- SnGe3 [P3m1], neutral Sn-on-Ge antisite (site 2 of 6), 32-atom cell: r2SCAN average displacement of first-nearest-neighbor atoms away from the defect site 0.111 Å, max. displacement of host atoms 0.134 Å
- Ga4AlAsSb4 [Imm2], Al(Sb)^× (site 1 of 4), 30-atom cell: r2SCAN average displacement of first-nearest-neighbor atoms away from the defect site -0.091 Å, max. displacement of host atoms 0.122 Å
- MgCd6Se6Te [R3m], neutral Cd vacancy (site 4 of 6), 42-atom cell: r2SCAN average displacement of first-nearest-neighbor atoms away from the defect site -0.152 Å, max. displacement of host atoms 0.216 Å
- TaPd6Te [P4/mmm], V(Pd)^× (next to 8 Pd, 2 Ta and 2 Te), 32-atom cell: r2SCAN average displacement of first-nearest-neighbor atoms away from the defect site -0.051 Å, max. displacement of host atoms 0.112 Å